Simulation summary

We ran r2SCAN+rVV10 on AlBH4 (space group F-43m) and found that its calculated E_g is 2.72 eV.

When YCo4B2C (space group Cmmm) is calculated with r²SCAN, the enthalpy of formation is -0.25 eV per atom.

When K5Ir8B8 (potassium iridium boride) (space group I4/mmm) is calculated with r2SCAN+rVV10, the crystal density is 7.16 g/cm3, the energy above the convex hull of competing phases is 3 meV per atom, the cohesive energy (E_coh) is 5.77 eV per atom and the total DOS at the Fermi energy is 0.26 per eV per atom.

We ran r²SCAN on a neutral Zn vacancy in Tc-Pd-Zn compound Tc4Pd3Zn (space group P-6m2) (Zn-rich) and found that its E_f is 1.77 eV.